Simulation summary

With r2SCAN meta-GGA, we obtain for Ca3Rh4Si4 in I-43m an electric field gradient (EFG) V_zz at calcium nuclei of -6.69 ×10²¹ V/m², an EFG asymmetry parameter η at the Ca site of 0.00, a magnitude of C_Q(Ca) of 6.60 MHz, a max. NQR freq. (Ca) of 1.41 MHz, an electric field gradient (EFG) V_zz at rhodium nuclei of -2.29 ×10²¹ V/m² and an EFG asymmetry parameter η at the Rh site of 0.00.
Calculations on CaSc4Ir5 in P4/mmm with r2SCAN meta-GGA yield a mean Ca Bader volume of 12.0 Å3, a mean Sc Bader volume of 9.4 Å3 and a mean Ir Bader volume of 24.3 Å3.
With r2SCAN meta-GGA, we obtain for TaVRhIr in I-4m2 a Ta-5d N(E_F) per eV per Ta atom of 0.46, a V-3d N(E_F) per eV per V atom of 0.97, a Rh-4d N(E_F) per eV per Rh atom of 0.30 and an Ir-5d N(E_F) per eV per Ir atom of 0.27.
With r2SCAN meta-GGA, we obtain for Zr5W in Cm an interband ε_2 at 3 eV of 16 and an interband ε_2 at 5 eV of 11.
Calculations on Zr2RhIrAs2 in Pm with r2SCAN meta-GGA yield an incompressibility of 164 GPa.
With r2SCAN+rVV10, we obtain for SrYAuTe3 in Cmcm an electron density-of-states effective mass of 1.3 mₑ, a conduction band effective density of states N_c at 300 K of 3.5e+19 cm⁻³, an energy distance from the lowest conduction band to the next of 0.00 eV, a hole effective mass m_h* of 0.39 mₑ, a hole DOS mass m_dh of 0.52 mₑ and a 300 K effective density of valence-band states N_V of 9.3e+18 cm⁻³.
With r2SCAN + spin-orbit coupling, we obtain for Li2ZnBr4 in Pnma a SOC-corrected r2SCAN band gap of 4.36 eV.
Calculations on Hf2Ni2Pd2InAl in P-4m2 with r2SCAN meta-GGA yield a reflection dip wavelength λ_dip of 500 nm and a reflectance at the local minimum of the reflection spectrum of 38 %.
With r2SCAN meta-GGA, we obtain for KTlGeO4 in P2_1/m an effective hole mass parallel to b of 1.0 mₑ and a m_h* (3° from a) of 13 mₑ.
With r2SCAN+U+rVV10, we obtain for LiMnInBr4 in P2_1/m an E_form of -1.17 eV per atom.
Calculations on FeNi in Fd-3m with r2SCAN meta-GGA yield a bare plasma frequency ω_pl of 6.63 eV, an RMS Fermi velocity of 4.88 ×10⁵ m/s, a bulk resistivity × electron mean free path of 7.30 ×10⁻¹⁶ Ω m² and a spin polarization of the current of 58 %.
Calculations on YRhSbO in P4/nmm with r2SCAN meta-GGA yield a ħω_p (intraband, unscreened) of 3.16 eV, a smallest eigenvalue of the unscreened plasma frequency tensor of 0.65 eV, an energy of the lowest-lying plasmon of 14.21 eV, a percentage of solar radiation absorbed by an opaque slab of 59 %, a visible light transmittance of a 10 nm film of 33 % and a width of the photon-energy range with hyperbolic dispersion of 0.38 eV.
Calculations on RaMn2F6 in P-31m with r2SCAN+U yield an energy above the convex hull of 29 meV/atom, a ρ_calc of 4.78 g/cm3 and a ΔE_f with SOC of -3.317 eV per atom.
With r2SCAN meta-GGA, we obtain for Nb3Al2C in P4_132 a 4d-projected electron count per Nb site in the occupied bands of 4.2, a mean energy of the filled niobium 4d states measured from the Fermi level of -2.70 eV, a 3p-projected electron count per Al site in the occupied bands of 2.3, a mean energy of the filled aluminum 3p states measured from the Fermi level of -3.38 eV, a 2p-projected electron count per C site in the occupied bands of 3.2 and a mean energy of the filled carbon 2p states measured from the Fermi level of -3.94 eV.
With r2SCAN meta-GGA, we obtain for VNi2Rh6 in C2/m an elastic shear modulus of 126 GPa, a Young modulus of 323 GPa, a Poisson's ratio ν of 0.28, a ρ_calc of 11.2 g/cm3, an inverse volume compressibility of 248 GPa and an A^U of 0.61.
Calculations on Ca3Fe2Ni4 in C2/m with r2SCAN meta-GGA yield a mean Ca Bader volume of 14.5 Å3, a mean Fe Bader volume of 19.4 Å3 and a mean Ni Bader volume of 20.1 Å3.
With r2SCAN+rVV10, we obtain for KTlBaCl6 in P-31c a magnitude of C_Q(Cl) of 25.1 MHz and a max. NQR freq. (Cl) of 12.7 MHz.
Calculations on Pt2CrAl in P4/mmm with r2SCAN meta-GGA yield a 5d-projected electron count per Pt site in the occupied bands of 9.0, a mean energy of the filled platinum 5d states measured from the Fermi level of -4.15 eV, a 3d-projected electron count per Cr site in the occupied bands of 4.9, a mean energy of the filled chromium 3d states measured from the Fermi level of -2.36 eV, a 3p-projected electron count per Al site in the occupied bands of 2.2 and a mean energy of the filled aluminum 3p states measured from the Fermi level of -4.83 eV.
Calculations on FrNa2NbSe4 in I-42m with r2SCAN+rVV10 yield an in-plane (ab) electron effective mass of 1.2 mₑ and an electron effective mass along c of 0.85 mₑ.
With r2SCAN meta-GGA, we obtain for YHf2Ga2 in P4/mbm a L* value of 71, a CIE a* of 2, a b* value of 3 and a C*_ab of 3.
With r2SCAN meta-GGA, we obtain for LiIrB in Fddd a density of states at the Fermi level of 0.088 per eV per atom.
With r2SCAN meta-GGA, we obtain for Na2In2S3 in C2/m a m_e* of 0.30 mₑ.
With r2SCAN meta-GGA, we obtain for Na3Np2PuS6 in C2/m a shortest Np–S distance of 2.81 Å, a shortest Pu–S distance of 2.81 Å and a shortest Na–S distance of 2.95 Å.
With r2SCAN+U shifted to the HSE06 gap, we obtain for BaV8O16 in P-1 a theoretical onset–gap separation (E_onset − E_gap) of 0.11 eV, a direct absorption edge (α = 10 μm⁻¹) of 1.46 eV, a direct-transition absorption coefficient α(589 nm) of 13 per μm and a η_max of an ideal 0.5 μm thick solar cell (direct transitions only) of 29.8 %.